1. AgBiF5 [C2/c]: DFT-r2SCAN pressure coefficient of the band gap dE_g/dP 8.2 meV/GPa, calculated volumetric deformation potential of the energy gap -0.45 eV, calculated derivative of the smallest direct gap with respect to ln V -0.75 eV, normalized volume derivative of the magnetic moment, (V/M)(dM/dV) -0.24, bulk modulus (K) 55.1 GPa
2. NaGaOSe [Pmc21]: DFT-r2SCAN pressure coefficient of the band gap dE_g/dP 58.1 meV/GPa, calculated volumetric deformation potential of the energy gap -2.15 eV, calculated derivative of the smallest direct gap with respect to ln V -2.69 eV, bulk modulus (K) 37.0 GPa